When V2PdAuS4 (P312) (+0.5% uniaxial strain along [0001]) is calculated with CHGNet 0.3.0 (machine-learned potential), the mean atomic volume is 17 Å³/atom.

When CoPtRu2Al4 (#99) (keeping the CoPtNi2Al4 lattice) is calculated with MS0, the theoretical bandgap is 0.0 eV.

We ran GGA-PBEsol on CoPdTi2 (Pm) and found that its mean atomic volume is 14 Å³/atom.

We ran TM on Ni<sub>7</sub>Re (Fm-3m) and found that its net magnetization is 0.3 μB per atom.